First-principles data

| Compound | Space group | Case | Method | Remark | Result |
|---|---|---|---|---|---|
| zinc-blende GaAs | F-43m | As on Ga's site next to Be on Ga's site, charge +1, Cs symmetry, local vibrational mode: the 2nd highest of 3 | r2SCAN | - | harmonic vibrational frequency 478 cm^-1; vibrational wavenumber in the harmonic approximation using a cell with 64 sites and a single k point 481 cm^-1 |
| Si(100)-(2×1)-H phase with all dimers doubly occupied as H–Si–Si–H | - | band of the N-C stretch of CH2 bonded to C and N (mixed with the C-C stretch of CH3 bonded to C; the lower in wavenumber of 2 such; one mode per cell) at the reacting site after the step Si-H* + Hf(NEtMe)4 → Si-Hf(NEtMe)3* + HNEtMe, 1.2 nm² cell | rev-vdW-DF2 | the product may have lower forms | harmonic frequency 853 cm^-1 |
| hydroxylated monoclinic HfO2(-111), with 2.3 terminal OH and 2.3 bridging OH per nm² | - | band of the torsion of OH bonded to Hf (mixed with the bend of OH bonded to Hf; motion of the slab's own bonds; one mode per cell) at the reacting site after the step O-H* + O-Hf(OH)3* → (O)2Hf(OH)2* + H2O (earlier: HfCl4 binds at O-H and loses Cl as HCl, then H2O replaces the grafted group's Cl with OH, releasing HCl (three times)), 1.3 nm² cell | r2SCAN+rVV10 | such values missed their lab check in r2SCAN+rVV10; the product may have lower forms; less sure, as it couples to atoms that were held | harmonic frequency 305 cm^-1 |
| cubic Y₂O₃ | - | Hᵢ–Oᵢ pair, charge -1, C1 symmetry, local vibrational mode: the 3rd highest of 5, a bend or wag of H across its bond to O | HSE06 at r2SCAN's lattice | - | harmonic vibrational frequency 794 cm^-1 |
| amorphous SiO₂ surface model (OH coverage = 4.1 nm⁻²) | - | band of the antisymmetric Si-O stretch of OH bonded to Si (one mode per cell) at the reacting site before the step (O)2Hf(NEtMe)2* + H2O → (O)2Hf(NEtMe)(OH)* + HNEtMe (earlier: Hf(NEtMe)4 binds at O-H and loses NEtMe as HNEtMe, then the grafted group loses NEtMe as HNEtMe to another O-H), 1.5 nm² cell | rev-vdW-DF2 | such values missed their lab check in r2SCAN+rVV10; one small patch, and a learned potential made the glass | harmonic frequency 994 cm^-1 |
| pristine Ru(0001) | - | band of the skeletal bend at C bonded to O, two Ru and W (the 2nd highest in wavenumber of 3 such; one mode per cell) at the reacting site before the step W(CO)5* → W(CO)4* + CO* (earlier: W(CO)6 dissociates at its bond to CO), 1.0 nm² cell | PBEsol | such values missed their lab check in r2SCAN+rVV10 | harmonic frequency 389 cm^-1 |
| β-Si₃N₄(0001) functionalized with NH₂ at 6.0/nm² and NH at 6.0/nm² | - | band of the antisymmetric Si-N stretch of NH bonded to two Si (2 modes per cell) at the reacting site before the step N-H* + MoCl5 → N-MoCl4* + HCl, 1.5 nm² cell | r2SCAN+rVV10 | such values missed their lab check in r2SCAN+rVV10; less sure, as it couples to atoms that were held | intensity-weighted harmonic frequency ΣI_iω_i/ΣI_i 947 cm^-1 |
| amorphous InGaZnO4 with 6.9 OH per nm² | - | band of the O-H stretch of hydrogen-bonded OH bonded to Ga and In (one mode per cell) at the reacting site after the step O-H* + HfCl4 → O-HfCl3* + HCl, 1.2 nm² cell | r2SCAN+rVV10 | such values missed their lab check in r2SCAN+rVV10; one small patch, and a learned potential made the glass; the product may have lower forms | harmonic frequency 3249 cm^-1; harmonic wavenumber with deuterium substituted for hydrogen 2372 cm^-1 |